In2GaAlP4 in P-4m2, -0.5% biaxial strain in the (001) plane by PET-OMat-S (machine-learned potential) → strain energy 0.384 meV per atom, mean in-plane normal stress in the tension-positive convention -0.526 GPa
Ba2BiTaO6 in Amm2 by DFT-PBE → V/N 18 Å³ per atom